With PET-OMat-S (machine-learned potential), we obtain for a neutral Au vacancy in Ag2AuVS4 (I-42m) (32-atom cell, from the pure elements) an E_f of 0.24 eV.

With HSE06, we obtain for a neutral Sc interstitial in Sc2ZrS3 (No. 194) (36-atom supercell, elemental reference states) (remark: doubtful: it includes the strain energy of another functional's geometry) an E_f of 3.91 eV.